Computed values

BiSbTe$_3$ in P2/m, substitutional manganese impurity at the antimony site, alloy with an ordered atomic arrangement
functional: r²SCAN+rVV10
no. of unpaired e⁻ (charge -1): 5
Mn site-projected magnetic moment inside the PAW augmentation sphere, defect charge -1: 4.37 μB

zinc-blende CdS in F-43m, nickel in an interstitial position
functional: r²SCAN
remark: a lower state may be missing
no. of unpaired e⁻ (charge +2): 2
no. of unpaired e⁻ (charge +1): 1
no. of unpaired e⁻ (charge 0): 0.0
Ni site-projected magnetic moment inside the PAW augmentation sphere, defect charge +2: 1.42 μB
Ni site-projected magnetic moment inside the PAW augmentation sphere, defect charge +1: 0.84 μB

ZrSiO$_4$ in I4$_1$/amd, substitutional boron impurity at the zirconium site
functional: r²SCAN
no. of unpaired e⁻ (charge +3): 0.0
no. of unpaired e⁻ (charge +2): 1
no. of unpaired e⁻ (charge 0): 1
no. of unpaired e⁻ (charge -1): 0.0
B site-projected magnetic moment inside the PAW augmentation sphere, defect charge +2: 0.00 μB

ordered Ga$_{0.5}$Al$_{0.5}$Sb in P-4m2, substitutional strontium impurity at the gallium site, alloy with an ordered atomic arrangement
functional: r²SCAN+rVV10
no. of unpaired e⁻ (charge 0): 1
no. of unpaired e⁻ (charge -1): 0.0
Sr site-projected magnetic moment inside the PAW augmentation sphere, defect charge 0: 0.03 μB

rhombohedral Bi2Se3 in R-3m, interstitial Pd
functional: r²SCAN+rVV10
remark: the spin is unsure; a lower state may be missing
no. of unpaired e⁻ (charge +1): 1
no. of unpaired e⁻ (charge 0): 0.0
Pd site-projected magnetic moment inside the PAW augmentation sphere, defect charge +1: 0.45 μB

Mg3CdTe4 in P-43m, As on Cd's site, an ordered alloy
functional: r²SCAN+rVV10
no. of unpaired e⁻ (charge +1): 0.0
no. of unpaired e⁻ (charge 0): 1
no. of unpaired e⁻ (charge -1): 0.0
As site-projected magnetic moment inside the PAW augmentation sphere, defect charge 0: 0.32 μB

Ta$_3$N$_5$ in Cmcm, substitutional calcium impurity at the tantalum site, 4c Wyckoff site, 6 N neighbors, mean distance 2.08 Å
functional: r²SCAN
no. of unpaired e⁻ (charge -1): 0.0

ordered In$_{0.5}$Al$_{0.5}$P in P-4m2, substitutional vanadium impurity at the aluminum site
functional: r²SCAN
no. of unpaired e⁻ (charge +1): 1
no. of unpaired e⁻ (charge 0): 2
no. of unpaired e⁻ (charge -1): 3
V site-projected magnetic moment inside the PAW augmentation sphere, defect charge +1: 1.23 μB
V site-projected magnetic moment inside the PAW augmentation sphere, defect charge 0: 1.86 μB
V site-projected magnetic moment inside the PAW augmentation sphere, defect charge -1: 2.35 μB

As$_2$Se$_3$ in C2/m, tantalum in an interstitial position
functional: r²SCAN+rVV10
remark: the spin is unsure; a lower state may be missing
no. of unpaired e⁻ (charge +4): 1
no. of unpaired e⁻ (charge -1): 0.0
Ta site-projected magnetic moment inside the PAW augmentation sphere, defect charge +4: 0.42 μB

rhombohedral BaTiO$_3$ in R3m, substitutional tantalum impurity at the titanium site
functional: r²SCAN
no. of unpaired e⁻ (charge +1): 0.0
no. of unpaired e⁻ (charge 0): 1

BN in F-43m, Sc on B's site
functional: r²SCAN
no. of unpaired e⁻ (charge +1): 1
no. of unpaired e⁻ (charge 0): 0.0

ferroelectric LiNbO$_3$, substitutional manganese impurity at the niobium site
functional: r²SCAN
no. of unpaired e⁻ (charge +2): 0.0
no. of unpaired e⁻ (charge +1): 1
no. of unpaired e⁻ (charge 0): 2
no. of unpaired e⁻ (charge -1): 3
no. of unpaired e⁻ (charge -2): 4
no. of unpaired e⁻ (charge -3): 5

antimonselite (Sb$_2$Se$_3$), substitutional copper impurity at the antimony site, 4c Wyckoff site, 5 Se neighbors, mean distance 2.84 Å
functional: r²SCAN+rVV10
remark: the spin is unsure; a lower state may be missing
no. of unpaired e⁻ (charge -4): 0.0